According to r2SCAN-D4/SMD//B3LYP-D4, the aqueous reaction SiF3-NHSiH3 + HF2⁻ (Si–N scission, SiN_x cluster model) (6 extra explicit H2O, [etchant] = 1 M, associative pathway) (remark: this method missed its lab check; the change with temperature is unreliable; rough, as its top isn't a saddle; ωB97M-V's Si-N barriers are far below those from measured etch rates) has a log10 of the Eyring rate per bond in s⁻¹ (80 °C, 1 mol/L of etchant) of 6.5.
According to r2SCAN-D4/SMD//B3LYP-D4, the TiF3-NHTi(OH)3 + HF2⁻ reaction in water (Ti–N cleavage, cluster model of an oxidized Ti nitride surface) (1 M etchant, 3 more waters treated explicitly, bond from the metal to the incoming group forms first) (remark: this method missed its lab check; the change with temperature is unreliable; the metal has fewer neighbors than in many solids, so may react far more easily than its film; the metal may hold too few waters; ωB97M-V's barriers on metals are below measured ones; forms with a further bridge, which can be much lower, were left out) has a log10 of the Eyring rate per bond in s⁻¹ (80 °C, 1 mol/L of etchant) of 7.0.
At the ωB97M-V/C-PCM//B3LYP-D4 level, the aqueous cleavage of the Ta-O bond of TaO(OH)2-OTaO(OH)2 (a cluster model of Ta2O5) by acid hydrolysis with H3O⁺ (3 further explicit waters, etchant at 1 mol/L, hydrolysis) (remark: this method missed its lab check; the change with temperature is unreliable; the metal has fewer neighbors than in many solids, so may react far more easily than its film; the metal may hold too few waters; ωB97M-V's barriers on metals are below measured ones; forms with a further bridge, which can be much lower, were left out) shows a log10 of the Eyring rate per bond in s⁻¹ (80 °C, 1 mol/L of etchant) of 1.0 and a log10 of the Eyring rate per bond in s⁻¹ (160 °C, 1 mol/L of etchant) of 3.2.
According to LC-ωPBE-D3(BJ)/SMD//B3LYP-D4, Ge-Ge bond cleavage in Ge(OH)F2-GeH3 (a cluster model of germanium) by OH⁻ in aqueous solution (3 extra explicit H2O, [etchant] = 1 M, associative pathway) (remark: this method missed its lab check; the change with temperature is unreliable; ωB97M-V's barriers for Ge and SiGe are far above those from measured etch rates) has a log10 of the Eyring rate per bond in s⁻¹ (80 °C, 1 mol/L of etchant) of -7.7.
According to r2SCAN-D4/SMD//B3LYP-D4, the wet-chemical oxidation of the germanium–silicon bond in GeH(SiH3)2–SiH3 (SiGe cluster model) by aqueous peracetic acid (one-step oxidation, [etchant] = 1 M, 3 extra explicit H2O) (remark: this method missed its lab check; the change with temperature is unreliable; ωB97M-V's barriers for Ge and SiGe are far above those from measured etch rates) has a log10 of the Eyring rate per bond in s⁻¹ (80 °C, 1 mol/L of etchant) of 1.5.
According to LC-ωPBE-D3(BJ)/SMD//B3LYP-D4, the aqueous oxidation of the Si-Si bond of SiH-Si at a corner of a ten-atom cage cut from silicon and capped with H, as on a (111) face (a cluster model of silicon) by H2O2 with HF (3 further explicit waters, etchant at 1 mol/L, its parts already together, one-step oxidation) (remark: this method missed its lab check; the change with temperature is unreliable) has a log10 of the Eyring rate per bond in s⁻¹ (80 °C, 1 mol/L of preassociated etchant) of -11.8.
According to DLPNO-CCSD(T)/CBS//B3LYP-D4 plus ωB97M-V/SMD solvation, aqueous-phase Si–Si bond scission by water (aided by NH3) in the SiHF2-SiH3 cluster model of Si (3 extra explicit H2O, [etchant] = 1 M, associative pathway) (remark: this method missed its lab check; the change with temperature is unreliable) has a log10 of the Eyring rate per bond in s⁻¹ (80 °C, 1 mol/L of etchant) of 4.7.
At the PBE0-D3(BJ)/SMD//B3LYP-D4 level, the attack of aqueous OH⁻, accompanied by N(CH3)4⁺, that breaks the Ge–Ge bond of the Ge cluster model GeH(GeH3)(OH)-GeH3 (3 additional explicit water molecules, 1 M preassociated etchant, associative pathway) (remark: this method missed its lab check; the change with temperature is unreliable; ωB97M-V's barriers for Ge and SiGe are far above those from measured etch rates) shows a log10 of the Eyring rate per bond in s⁻¹ (80 °C, 1 mol/L of preassociated etchant) of 1.6.
At the LC-ωPBE-D3(BJ)/SMD//B3LYP-D4 level, Si–O bond cleavage in Si(OH)3-OAl(OH)2(H2O) (aluminum silicate cluster model) by HF with H3O⁺ in aqueous solution (3 additional explicit water molecules, 1 M preassociated etchant, associative pathway) (remark: this method missed its lab check; the metal has fewer neighbors than in many solids, so may react far more easily than its film; the metal may hold too few waters; forms with a further bridge, which can be much lower, were left out) shows a log10 of the Eyring rate per bond in s⁻¹ (25 °C, 1 mol/L of preassociated etchant) of 3.2.
According to ωB97M-V/C-PCM//B3LYP-D4, the aqueous etch step in which acetic acid breaks the Si-O bond of the SiO2 model cluster SiF3-OSiH3 (3 extra explicit H2O, [etchant] = 1 M, associative pathway) (remark: this method missed its lab check; the change with temperature is unreliable) has a log10 of the Eyring rate per bond in s⁻¹ (80 °C, 1 mol/L of etchant) of 2.8.
According to LC-ωPBE-D3(BJ)/SMD//B3LYP-D4, aqueous Ge–Ge hydrolysis of the germanium model cluster Ge(GeH3)(OH)2–GeH3 (extra explicit H2O: 2, medium: pure water, mechanism: direct with no adduct) (remark: this method missed its lab check; the change with temperature is unreliable; ωB97M-V's barriers for Ge and SiGe are far above those from measured etch rates) has a log10 of the Eyring rate per bond in s⁻¹ (80 °C, in pure water) of -12.7 and a log10 of the Eyring rate per bond in s⁻¹ (160 °C, in pure water) of -9.7.
At the ωB97M-V/C-PCM//B3LYP-D4 level, Si-O hydrolysis of Si(OH)3-OTi(OH)3(aq) by H2O (Ti silicate cluster) (model with 3 extra explicit waters, reacting associatively in pure water) (remark: this method missed its lab check; the change with temperature is unreliable; the metal has fewer neighbors than in many solids, so may react far more easily than its film; the metal may hold too few waters; forms with a further bridge, which can be much lower, were left out) shows a log10 of the Eyring rate per bond in s⁻¹ (80 °C, in pure water) of 2.1 and a log10 of the Eyring rate per bond in s⁻¹ (160 °C, in pure water) of 3.4.